| compound | symmetry | case | functional | remark | log10 of O's tracer diffusion coefficient (or its upper limit) at 1200 K with 2% of its sites empty, in dynamics under a potential corrected by DFT [cm²/s] | log ionic conductivity of O (or its upper limit) at 1200 K with 2% of its sites empty [log₁₀ of S/cm] |
|---|---|---|---|---|---|---|
| Mg3MoO6 | R-3 | element: O, temperature: 1200, vacancies: 2 | PET-MAD corrected by r²SCAN, by classical dynamics | an upper limit | -8.37 | -2.86 |